First-principles data

hydrogenated a-SiC containing 42 atom % H (Si₄₀C₄₄H₆₀ supercell), reaction Si-CH3 + HBr → Si-Br + CH4 of one molecule with one Si-CH3 bond, at one 1.87 Å bond picked for a low transition state, with the attacked Si bonded to 1 H and 3 C, and the leaving C to 3 H and 1 Si at angles of 107°, 112° and 114° to the bond, with the molecule beside it, before it reacts / r2SCAN+rVV10 (remark: the glass is a bond-switching model) / Bader effective charge of the Si being attacked 2.71 e / q_Bader(leaving C) -0.72 e / Bader charge of the bromine from the molecule -0.13 e / QTAIM charge of the transferred H atom 0.15 e